{"formula": "γ-InSe", "sg": "R3m", "xc": "r2SCAN+D3(BJ)", "V/N [Å3/atom]": 29.6}
{"formula": "SnBi4S7", "sg": "P-3m1", "case": "+2.4% uniaxial strain along [11-20]", "xc": "rVV10", "energy relative to the unstrained structure [meV atom⁻¹]": 3.128, "uniaxial normal stress (compression negative) [GPa]": 1.564}